- wurtzite AlN(0001) film sandwiched between Ti-terminated TiN(111) electrodes under short-circuit conditions, 16 cation monolayers, rocksalt TiN epitaxially strained to the film, atomically sharp interfaces, monodomain, layers counted along P: r²SCAN+rVV10 (remark: not checked against measurements) out-of-plane polar off-centering of cations relative to anions in cation plane 7 0.59 Å, out-of-plane polar off-centering of cations relative to anions in cation plane 8 0.59 Å, out-of-plane polar off-centering of cations relative to anions in cation plane 9 0.59 Å, out-of-plane polar off-centering of cations relative to anions in cation plane 10 0.59 Å, out-of-plane polar off-centering of cations relative to anions in cation plane 11 0.59 Å, out-of-plane polar off-centering of cations relative to anions in cation plane 12 0.59 Å